Calculated properties

LDA predicts that an Au substitutional on Pb in lead(IV) oxide (Pnma, no. 62) (substitution level 1/8) (remark: doubtful: it includes the strain energy of another functional's geometry) has a substitution energy of 3.78 eV. r2SCAN predicts that Si substituting for As in Ga4P2AsSb (Pm) (1 in 4) (remark: doubtful) has a substitution energy of 1.21 eV. r²SCAN+rVV10 predicts that hexagonal gallium(II) sulfide has a theoretical largest energy gap near the Fermi level of 1.902 eV and a theoretical energy gap between occupied and unoccupied states of 1.902 eV. Experimentally, GaS (P63/mmc) has a band gap of 2.5 eV. PET-OMAD-S (machine-learned potential) gives the (11-20) surface of CuGaSn (R-3m, no. 166) (10.7 Å thick film) a surface energy of 0.69 J m-2.